First-principles data

CdAlO2 in R-3m, #166 by r2SCAN+U -> incompressibility 151 GPa